First-principles data

crystal  symmetry  system  method  remark  result
TiMnRhGe  -  (110) film, about 13 Å thick, with Pb for the outermost Ge  r2SCAN  doubtful: the cells may be in different spin or electronic states, so their differences needn't come from the stated change  density of states within about 0.2 eV of the Fermi energy 0.419 states/eV per atom; spin polarisation of the electronic states near the Fermi level 26.81 %; maximum spin magnetic moment on a single atom 3.655 μ_B
Mn(010) surface  Cmcm, No. 63  13.7 Å film  optB86b-vdW  -  density of states within about 0.2 eV of the Fermi energy 1.421 states/eV per atom